[r²SCAN] Ni5IrGa6 (space group C2/m): L* value = 72, a* value = 2, b* = -1, C* = 2
[r2SCAN+rVV10] Na3GaAs2 (space group #72): shortest Ga–As bond length = 2.53 angstrom, shortest Na–As bond length = 2.90 angstrom
[HSE06] scheelite-type HfGeO4: theoretical minimum direct energy gap = 6.36 eV, theoretical band gap with SOC = 6.20 eV, theoretical spin-orbit-corrected direct band-gap energy = 6.35 eV
[r²SCAN] ScHf2ZrP4 (space group P2/m): number of 3d electrons per scandium atom in filled states = 1.9, scandium 3d band centre (filled states only, Fermi level at zero) = -3.38 eV, number of 5d electrons per hafnium atom in filled states = 3.1, number of 4d electrons per zirconium atom in filled states = 3.1, zirconium 4d band centre (filled states only, Fermi level at zero) = -3.64 eV, number of 3p electrons per phosphorus atom in filled states = 3.9
[r²SCAN] SrCoZn11 (space group #12): magnetization M = 0.00 μB per atom
[r²SCAN] layered perovskite Li2La2Ti3O10: stiffness matrix element C11 = 306 GPa, stiffness matrix element C12 = 92.8 GPa, stiffness matrix element C13 = 94.5 GPa, stiffness matrix element C33 = 123 GPa, stiffness matrix element C44 = 88.2 GPa, stiffness matrix element C66 = 107 GPa
[r²SCAN] NiRh2S2 (space group Ibam): plasma frequency = 1.44 eV, rms band velocity at the Fermi level = 2.21 ×10⁵ m/s, ρλ = 55.7 ×10⁻¹⁶ Ω m², minimum plasma energy ħω_p = 1.27 eV, largest principal value of ωp = 1.59 eV, product of bulk resistivity and mean free path (ρ0λ) along the optimal axis = 45.3 ×10⁻¹⁶ Ω m²
[r2SCAN+rVV10] Cs3NpO2Cl4 (space group #15): magnetization M = 0.20 μB per atom
[r2SCAN+rVV10] Ba4AlBi8 (space group #25): number of 5p electrons per barium atom in filled states = 6.0, barium 5p band centre (filled states only, Fermi level at zero) = -13.97 eV, number of 3p electrons per aluminum atom in filled states = 2.1, number of 6s electrons per bismuth atom in filled states = 1.9, bismuth 6s band centre (filled states only, Fermi level at zero) = -10.71 eV, number of 6p electrons per bismuth atom in filled states = 3.7
[r²SCAN] AgCrZrS4 (space group #10): occupied S 3p band centre relative to the VBM = -3.07 eV
[r²SCAN] Tc2H (space group #164): interband part of Im ε(ω) at a photon energy of 0.5 eV = 25, interband part of Im ε(ω) at a photon energy of 0.75 eV = 22, interband part of Im ε(ω) at a photon energy of 1 eV = 33, interband part of Im ε(ω) at a photon energy of 1.25 eV = 29, interband part of Im ε(ω) at a photon energy of 1.5 eV = 26, interband part of Im ε(ω) at a photon energy of 2 eV = 31
[r²SCAN] BaCa2Al2Ge2 (space group Immm): Vzz(Ge) = -2.21 ×10²¹ V/m², EFG asymmetry (Ge) = 0.73, magnitude of CQ(Ge) = 10.5 MHz, highest ν_NQR(Ge) = 1.67 MHz